Li2TeI4Br2 (C2, no. 5) was studied in MACE-MPA-0+D3(BJ) (machine-learned potential), where its shear modulus (Hill average) equals 5.20 GPa, its Young's modulus (Hill average) equals 13.47 GPa, its highest zone-centre vibration of the computed cell equals 252.8 cm⁻¹, its energy of mixing from Li2TeI6 and Li2TeBr6 in the P-31m structure equals 5.140 meV/atom and its Poisson's ratio (Hill average) equals 0.295.
Within MACE-MPA-0 (machine-learned potential), Nb2AuC (R-3m, no. 166) is found to have a shear modulus (Hill average) of 56.62 GPa, a Young's modulus (Hill average) of 148.9 GPa, an elastic constant C11 of 221.7 GPa, an elastic constant C12 of 87.62 GPa, an elastic constant C13 of 96.29 GPa and an elastic constant C33 of 205.3 GPa.
CsK3AuCl3 (Pm-3m) was studied in LDA, where its shear modulus (Hill average) equals 8.68 GPa, its Young's modulus (Hill average) equals 22.78 GPa, its elastic constant C11 equals 49.19 GPa, its elastic constant C12 equals 5.71 GPa, its elastic constant C44 equals 4.17 GPa and its highest zone-centre vibration of the computed cell equals 179.6 cm⁻¹.
VAu (P2/m, no. 10) was studied in SevenNet-l3i5 (machine-learned potential), where its shear modulus (Hill average) equals 32.06 GPa, its Young's modulus (Hill average) equals 90.37 GPa, its Poisson's ratio (Hill average) equals 0.409, its longitudinal speed of sound in a polycrystal equals 4.003 km/s, its transverse speed of sound in a polycrystal equals 1.569 km/s and its elastic Debye temperature equals 211.0 K.
ordered SnS0.2Te0.8 (C2/m, no. 12) was studied in SevenNet-l3i5 (machine-learned potential), where its shear modulus (Hill average) equals 21.52 GPa, its Young's modulus (Hill average) equals 54.88 GPa, its Poisson's ratio (Hill average) equals 0.275, its longitudinal speed of sound in a polycrystal equals 3.375 km/s, its transverse speed of sound in a polycrystal equals 1.879 km/s and its elastic Debye temperature equals 198.4 K.
Within MACE-MPA-0+D3(BJ) (machine-learned potential), Zn2Ge3O8 (C2/m) is found to have a shear modulus (Hill average) of 48.58 GPa, a Young's modulus (Hill average) of 131.2 GPa, a Poisson's ratio (Hill average) of 0.350, a longitudinal speed of sound in a polycrystal of 6.068 km/s, a transverse speed of sound in a polycrystal of 2.915 km/s and an elastic Debye temperature of 443.5 K.
Lu6TeS12 (R-3) was studied in PET-OMat-S (machine-learned potential), where its shear modulus (Hill average) equals 13.88 GPa, its Young's modulus (Hill average) equals 38.98 GPa, its elastic constant C11 equals 98.17 GPa, its elastic constant C12 equals 64.28 GPa, its elastic constant C13 equals 50.23 GPa and its elastic constant C33 equals 87.84 GPa.
Within PBEsol, Ba2ZnWO6 (Fm-3m, no. 225) is found to have a shear modulus (Hill average) of 62.70 GPa, a Young's modulus (Hill average) of 164.2 GPa, an elastic constant C11 of 197.7 GPa, an elastic constant C12 of 116.1 GPa and an elastic constant C44 of 83.67 GPa.
Ca3Zn3BiP2H3 (R3, no. 146) was studied in PET-OMat-S (machine-learned potential), where its shear modulus (Hill average) equals 30.04 GPa, its Young's modulus (Hill average) equals 74.58 GPa, its elastic constant C11 equals 111.2 GPa, its elastic constant C12 equals 42.76 GPa, its elastic constant C13 equals 23.48 GPa and its elastic constant C33 equals 59.25 GPa.
Within PET-OMAD-S (machine-learned potential), V5Pd (Cmmm) is found to have a shear modulus (Hill average) of 66.38 GPa, a Young's modulus (Hill average) of 178.3 GPa, a Poisson's ratio (Hill average) of 0.343, a longitudinal speed of sound in a polycrystal of 6.044 km/s, a transverse speed of sound in a polycrystal of 2.956 km/s and an elastic Debye temperature of 418.8 K.
Cs3RbK2Au3Cl3 (Cm) was studied in PBEsol, where its shear modulus (Hill average) equals 6.05 GPa, its Young's modulus (Hill average) equals 15.74 GPa, its highest zone-centre vibration of the computed cell equals 121.5 cm⁻¹, its energy of mixing from CsRbAuCl and CsKAuCl in the R3m structure equals 0.699 meV/atom, its Poisson's ratio (Hill average) equals 0.300 and its longitudinal speed of sound in a polycrystal equals 2.168 km/s.
Sr2CuIn3 (Cm, no. 8) was studied in PET-OMat-S (machine-learned potential), where its shear modulus (Hill average) equals 18.25 GPa, its Young's modulus (Hill average) equals 47.12 GPa, its Poisson's ratio (Hill average) equals 0.291, its longitudinal speed of sound in a polycrystal equals 3.280 km/s, its transverse speed of sound in a polycrystal equals 1.781 km/s and its elastic Debye temperature equals 194.7 K.